DFT-r2SCAN predicts that TaNiSi in No. 189 has a lattice parameter along the a axis of 6.147 Å, a c lattice constant of 3.667 Å, a volumetric mass density of 11.12 g/cm3, an average nearest-neighbour interatomic distance of 2.429 Å and a minimum atomic pair distance r_min of 2.353 Å.
DFT-HSE06 gives Cl substituting for S in PtPS in P213 (1 in 16) (remark: doubtful: it includes the strain energy of another functional's geometry) a substitution energy of 1.04 eV.